{"compound": "calcium orthogermanate (100) [Pnma] covered by magnesium bromide (0001) [P-3m1]", "method": "r2SCAN+rVV10", "ideal work of separation [J m⁻²]": 0.242, "shortest nearest-neighbor distance across the interface [Å]": 3.00, "interface dipole potential step ΔV [eV]": 0.179}
{"compound": "AgYTe2 (001) [P-42_1m] covered by potassium iodide (100) [Fm-3m]", "method": "r2SCAN+rVV10", "ideal work of separation [J m⁻²]": 0.338, "shortest nearest-neighbor distance across the interface [Å]": 3.23, "interface dipole potential step ΔV [eV]": -0.800}
{"compound": "barium zirconate (100) [Pm-3m] covered by palladium (100) [Fm-3m], fit 2", "method": "r2SCAN+rVV10", "remark": "this method failed a lab check: work of separation", "ideal work of separation [J m⁻²]": 1.58}
{"compound": "zinc silicon arsenide (110) [I-42d] covered by lithium bromide (110) [Fm-3m], fit 2", "method": "r2SCAN+rVV10", "ideal work of separation [J m⁻²]": 0.612, "shortest nearest-neighbor distance across the interface [Å]": 2.49, "interface dipole potential step ΔV [eV]": -1.06}